First-principles data

MgAl2O4 (space group R3m)
functional: r2SCAN
electron occupation of the 3p subshell per aluminum atom: 0.7
occupied Al 3p band centre relative to the VBM: -3.76 eV
electron occupation of the 2p subshell per oxygen atom: 5.3
occupied O 2p band centre relative to the VBM: -2.60 eV

SrAlSbO5 (space group C2/c, no. 15)
functional: r2SCAN
electron occupation of the 3p subshell per aluminum atom: 0.7
occupied Al 3p band centre relative to the VBM: -3.01 eV
electron occupation of the 5s subshell per antimony atom: 0.7
occupied Sb 5s band centre relative to the VBM: -8.06 eV
electron occupation of the 5p subshell per antimony atom: 1.1
occupied Sb 5p band centre relative to the VBM: -4.59 eV